First-principles data

OH-terminated amorphous SiO₂ (4.1 OH nm⁻²), tetrakis(dimethylamido)hafnium adsorbed on a full inhibitor layer of 1,3-diisopropylimidazol-2-ylidene (bound by IiPr + H* → C9H17N2*; 0.7 per nm²), cell footprint 1.45 nm², gas pressure set to 10 Pa; transition-state theory on r2SCAN+rVV10 (remark: not checked against measurements; one patch of a glass that a learned potential made; the slab has a lower form; with estimated vibrations); log10(θ) at adsorption-desorption equilibrium for the intact molecule, 250 °C, reactions ignored: -4.8
4H-silicon carbide, Bᵢ center, 4H polytype, charge state +1; r2SCAN meta-GGA; C Bader charge averaged over 3 atoms located 1.7 Å from the center of the defect: -2.77 e; Si Bader charge averaged over 3 atoms located 2.2 Å from the center of the defect: 2.74 e; Si Bader charge averaged over 3 atoms located 2.3 Å from the center of the defect: 2.73 e; C Bader charge averaged over 3 atoms located 2.8 Å from the center of the defect: -2.74 e; C Bader charge averaged over 3 atoms located 3.5 Å from the center of the defect: -2.74 e; Si Bader charge averaged over 2 atoms located 3.7 Å from the center of the defect: 2.71 e
(2×1) Si(100) with Cl on every dimer atom, one each, after 5.1 nm⁻² of the Cl is displaced by F, removal of one surface atom as SiF4(g), 1.18 nm^2 surface supercell; r2SCAN+rVV10 (remark: not checked against measurements; an upper bound); lowest removal energy found among the sites, with any ligands supplied by the surface: 4.29 eV
carbon segregated at the Ru(0001)∥N-terminated WC-type TaN(0001) coincidence interface, 1.01 nm² of interface per solute atom, surface cell ratio 16:13, relative rotation 13.9°, residual TaN strain 2.2% / 2.2%; r2SCAN meta-GGA (remark: not checked against measurements; an idealized interface, with no sites tried inside the TaN; the fracture surfaces are metastable); EFS^seg, bulk Ru interstitial site to Ru fracture surface (negative if bound): -1.71 eV
baddeleyite-type hafnium oxide, Alᵢ center, most stable configuration on the diffusion path; r2SCAN meta-GGA (remark: not checked against measurements); relaxation volume in charge state +3 with the Fermi level at the valence band maximum: 6.6 Å³; relaxation volume (charge state +3, electron reservoir at the CBM): 9.3 Å³
bare Ru(0001) surface, reaction [C4H9S]* + Ti(NMe2)4 → NMe2* + [C4H9S]Ti(NMe2)3 (Ti(NMe2)4 = tetrakis(dimethylamido)titanium) at a full inhibitor layer of butanethiol (bound by BuSH → C4H9S* + ½ H2; 5.7 per nm²), cell footprint 1.57 nm², gas pressure set to 10 Pa; transition-state theory on r2SCAN+rVV10 (remark: not checked against measurements; a structure isn't fully relaxed; a surface atom is drawn up, over an unknown barrier; an inhibitor lifts off the surface, over an unknown barrier; from a constrained structure, not a true saddle; the final products' energy is unknown; with estimated vibrations); log10 of the site-normalized net reaction rate in s⁻¹ at 150 °C, with competing channels neglected: -81.2; log10 of the site-normalized net reaction rate in s⁻¹ at 250 °C, with competing channels neglected: -67.0; log10 of the site-normalized net reaction rate in s⁻¹ at 350 °C, with competing channels neglected: -57.3
the reaction SiHCl* → SiCl* + H* on Rh(111); harmonic transition-state theory on rev-vdW-DF2 (remark: this method missed its lab check on barriers; the saddle is mainly another motion than the bond's breaking); log10(k1/s⁻¹), forward step, T = 200 °C: 10.5; log10(k1/s⁻¹), forward step, T = 300 °C: 10.9; log10(k1/s⁻¹), forward step, T = 400 °C: 11.1; log10 of the site-normalized backward rate constant in s⁻¹ at unit coverages, 300 °C: 4.4
the reaction SiFN(CH3)2* → SiN(CH3)2* + F* on Si-terminated hexagonal MoSi2(10-11); rev-vdW-DF2 (remark: not checked against measurements); reaction energy E_rxn, non-interacting separate adsorbates: 0.16 eV
Hf(CH3O)(MeCp)2(CH2) adsorbed on Si-terminated HfSi(210) (axes b < c < a); rev-vdW-DF2 (remark: this method missed its lab check); energy of formation from Hf(s), CH₄(g), H₂O(g) and H₂(g): 9.26 eV
gas-phase dissociation GeH2Et → GeH2 + C2H5; r2SCAN-D4//ωB97X-D3(BJ) (remark: not checked against measurements); bond dissociation energy (BDE) at 0 K: 2.01 eV
conversion of cyclo[CH(SiCl₃)CHCHCHCH]* to cyclo[CH(SiCl₂)CHCHCHCH]* + Cl* over IrSi(011) (Si-terminated, axes chosen so that b < a < c); rev-vdW-DF2 (remark: this method missed its lab check; the barrier may be too low, as DFT didn't follow the whole path); intrinsic activation energy of the surface step, from the adsorbed reactant: 1.49 eV; transition-state level on the energy profile, with the gas-phase reactant as zero: -0.34 eV
Pd_2/θ-TaN(0001)-Ta (clean surface, Ta-terminated), putative global minimum, unreacted with the surface; r2SCAN+rVV10 (remark: this method missed its lab check; the program warned about an electronic state; the slab's magnetism may be an artefact); Eb/n relative to isolated adatoms (positive = attractive): 0.00 eV; E_(N−1) + E1 − EN (adsorbed clusters and isolated adatom): -0.01 eV; E_bind per atom, free-atom reference (positive = stable): 5.38 eV
IGZO (P2/m, No. 10), nearest-neighbor Al_Ga–Oᵢ pair, Ga and Zn ordered in rows, charge +1, C1 but nearly Cs symmetry, local vibrational mode: the 3rd highest of 3; r2SCAN meta-GGA (remark: its lab check passed, but had no case like this; a nearby empty level may soften the modes too much; may lie within the host's longitudinal optical band); harmonic wavenumber ν̃: 706 1/cm
bare W(110) surface, MoOCl4 adsorbed on a full inhibitor layer of butanal (bound by butanal → C4H7O* + ½ H2; 4.0 per nm²), simulation cell cross-section 1.48 nm²; r2SCAN+rVV10 (remark: not checked against measurements; it binds more strongly between the inhibitors; the adsorbed precursor is ionized, so this holds only at about one per cell); adsorption energy of the intact molecule, negative when bound: -1.36 eV
SiBrCl₃ adsorbate on the Si termination of TiSi(210) (axis convention b < c < a); detailed balance with unit sticking on r2SCAN+rVV10//rev-vdW-DF2 (remark: the same calculation in rev-vdW-DF2 missed its lab check on binding energies); base-10 logarithm of the desorption rate constant in s⁻¹ at 200 °C: 10.0; base-10 logarithm of the desorption rate constant in s⁻¹ at 300 °C: 11.0; base-10 logarithm of the desorption rate constant in s⁻¹ at 400 °C: 11.8
B-substituted Al₀.₆₇Sc₀.₃₃N in the zinc blende structure, with a B cation site fraction of 12.5%, fully relaxed Al₂₆Sc₁₆B₆N₄₈ supercell, one special quasi-random structure; DFT (PBEsol) (remark: not checked against measurements); a lattice parameter: 4.459 Å